[rigid-ion Morse (force field)] Mg2GeO4 (magnesium orthogermanate) [Imma]: lowest zone-center optical phonon frequency (negative if imaginary) = 150.9 cm-1
[HSE06] barium manganese tungsten oxide BaMnWO6 [P312], -1% axial strain in the [11-20] direction: largest single-site spin moment (m_max) = 2.757 Bohr magnetons, E_strained − E_unstrained = 0.702 meV/atom, tension-positive uniaxial stress = -1.546 GPa